Computed values

At the PBEsol level, Rb₂KAg₃Sb₂ [R3̄m, rhombohedral] shows a reciprocal of the direction-averaged inverse hole effective mass of 0.693 m₀.

At the PBEsol level, LaInHgS₃ [Cmcm, orthorhombic] (+1% uniaxial strain along [100]) shows a reciprocal of the direction-averaged inverse hole effective mass of 0.512 m₀, a strain energy E_s of 0.230 meV per atom and a uniaxial tensile stress (negative in compression) of 0.286 GPa.

At the r2SCAN+D3(BJ) level, C10H6B2F4N4 [C2/m] (remark: doubtful) shows a reciprocal of the direction-averaged inverse hole effective mass of 2.269 m₀.

According to PBEsol, Y₃NbO₇ [Cmcm, orthorhombic] (+2.4% biaxial strain in the (001) plane) has a reciprocal of the direction-averaged inverse hole effective mass of 2.003 m₀, a strain energy E_s of 12.40 meV per atom and a mean in-plane stress (negative in compression) of 6.231 GPa.

At the HLE17 level, dry ice (carbon dioxide) (remark: doubtful) shows a reciprocal of the direction-averaged inverse hole effective mass of 6.904 m₀.

At the PBEsol level, cesium triiodide [R3̄m, rhombohedral] shows a reciprocal of the direction-averaged inverse hole effective mass of 1.430 m₀.

According to r²SCAN, an atomically thin sheet of lead iodide (+1% biaxial strain in its plane) has a reciprocal of the direction-averaged inverse hole effective mass of 1.361 m₀, a strain energy E_s of 0.695 meV per atom and an average in-plane stress σ_2D (+ tensile, − compressive) of 0.192 N/m.

At the revTPSS level, Cd₂Be₃Te₅ [I4̄m2, tetragonal] shows a reciprocal of the direction-averaged inverse hole effective mass of 0.281 m₀.